Calculated properties

Formula, Symmetry, System, Method, QTAIM charge of Sc in the ground-state configuration [e], Magnetic moment of Sc in the lowest-energy state [Bohr magnetons], Ground-state relaxation volume [Å^3], Minimum Sc-B distance in the ground state [Å], Minimum Sc-Ti distance in the ground state [Å]
TiB2, P6/mmm, "Sc migration by the vacancy mechanism, on Ti's site, paired with a vacancy of Ti", r²SCAN, 1.53, 0, 2.0, 2.40, 3.03